Simulation summary

When Sc₃GeSe₂ in No. 71 is calculated with r²SCAN, the product of λ and the phonons' mean square energy in r2SCAN, with any correction for spin-orbit coupling is 126 meV² and the logarithmic mean energy of the phonons that couple in r2SCAN, with any correction for spin-orbit coupling is 21.8 meV.
When Ba₂Nb₅O₉ in No. 123 is calculated with r²SCAN, the product of λ and the phonons' mean square energy in r2SCAN, with any correction for spin-orbit coupling is 363 meV² and the logarithmic mean energy of the phonons that couple in r2SCAN, with any correction for spin-orbit coupling is 33.3 meV.
We ran r²SCAN on famatinite-type Cu₃AsSe₄ and found that its product of λ and the phonons' mean square energy in r2SCAN, with any correction for spin-orbit coupling is 50 meV² and its logarithmic mean energy of the phonons that couple in r2SCAN, with any correction for spin-orbit coupling is 11.7 meV.
We ran r²SCAN on Cu₃AsS₄ in No. 215 and found that its product of λ and the phonons' mean square energy in r2SCAN, with any correction for spin-orbit coupling is 123 meV² and its logarithmic mean energy of the phonons that couple in r2SCAN, with any correction for spin-orbit coupling is 16.8 meV.
We ran Eliashberg theory (on r2SCAN's linear response, with PBEsol's spin-orbit correction) on Y₆Tl₂N in No. 225 and found that its product of λ and the phonons' mean square energy in r2SCAN, with any correction for spin-orbit coupling is 205 meV² and its logarithmic mean energy of the phonons that couple is 15.1 meV.
When Ti₄TaN₄ in No. 87 is calculated with Eliashberg theory (on r2SCAN's linear response, with PBEsol's spin-orbit correction), the product of λ and the phonons' mean square energy in r2SCAN, with any correction for spin-orbit coupling is 916 meV² and the logarithmic mean energy of the phonons that couple in r2SCAN, with any correction for spin-orbit coupling is 33.6 meV.
When Y₃C₂ in No. 164 is calculated with r²SCAN, the product of λ and the phonons' mean square energy in r2SCAN, with any correction for spin-orbit coupling is 190 meV² and the logarithmic mean energy of the phonons that couple is 23.7 meV.
We ran Eliashberg theory (on r2SCAN's linear response, with PBEsol's spin-orbit correction) on In4Te3S2 in C2/m and found that its product of λ and the phonons' mean square energy in r2SCAN, with any correction for spin-orbit coupling is 85 meV² and its logarithmic mean energy of the phonons that couple in r2SCAN, with any correction for spin-orbit coupling is 9.7 meV.